Computed values

crystal, space group, system, theory, result
FeSi-type OsSi, #198, -, AFQMC on cohesion (with the RPA's size correction), AFQMC atomization energy per atom 7.13 eV/atom; relative correlation contribution to the cohesive energy 62 %
BaSr₂(PO₄)₂, #166, -, G0W0 with the Bethe-Salpeter equation (from r²SCAN), lowest zero-momentum exciton energy EX (G0W0/BSE) 7.96 eV; calculated exciton binding energy included in the optical gap 0.81 eV
Sr₂Ag₃Ga₅, #72, -, r²SCAN, elastic shear modulus 23 GPa; E 60 GPa
Nb₂TcOs, #225, -, r²SCAN, formation energy -0.34 eV/atom
Y₃Ni₂Ga₇, #65, -, r²SCAN, elastic shear modulus 56 GPa; E 140 GPa
Hf₂Se₃, #12, -, r²SCAN, elastic shear modulus 45 GPa; E 112 GPa
Li2FeF5, C2/c, -, DFT (HSE06), Eg (HSE06 starting point for G₀W₀) 4.96 eV
HfTaRe, #129, -, r²SCAN, average volume per atom 18.0 Å3/atom
Sn₃Te₂S, #164, -, r²SCAN+rVV10, net magnetic moment μ 0.00 Bohr magnetons per atom
Ba2Ag2HfSe5, C2/m, -, r²SCAN+rVV10, formation energy -1.46 eV/atom
SmRhSn, P-62m, -, r²SCAN, elastic shear modulus 33 GPa; E 89 GPa
Ti2Cu3, I4/mmm, (107) surface, r²SCAN, vacuum work function 4.03 eV
CaIr3Si2, Imma, (130) surface, r²SCAN, surface energy 1.94 J/m2
pseudobrookite CoTi₂O₅, -, -, HSE06, average volume per atom 11.3 Å3/atom
Ba4Sr3Mg, P4/mmm, -, r²SCAN, calculated density 3.03 g cm⁻³; ΔE vs. competing phases 16 meV per atom; cohesive energy Ec 1.92 eV/atom; Fermi-level density of states 0.79 per eV per atom
anti-K2NiF4-type Ca₄Bi₂O, -, -, r²SCAN+rVV10, net magnetic moment μ 0.00 Bohr magnetons per atom
SnGeS₄, #82, -, r²SCAN, net magnetic moment μ 0.00 Bohr magnetons per atom
HfCu₄Si₂, #136, (201) surface plane, r²SCAN, vacuum work function 4.60 eV
La₃Rh₂In₃, #189, -, r²SCAN, elastic shear modulus 23 GPa; E 63 GPa
TmMn₄Si₂, #136, (221) surface plane, r²SCAN, surface energy 1.65 J/m2
CdGaSbS, #25, -, r²SCAN, average volume per atom 27.3 Å3/atom
ScGa, Cmcm, -, r²SCAN, calculated electronic band gap 0.00 eV
CdMnTe₂, #160, -, r²SCAN+rVV10, elastic shear modulus 13 GPa; E 35 GPa
Zr₆FeGa₂, #189, -, r²SCAN+DMFT at 600 K with a fixed double counting, magnetic-ion share of the DMFT DOS at the gap edge where that share is smaller (0 if gapless or if a wide band sets the gap) 0.00 %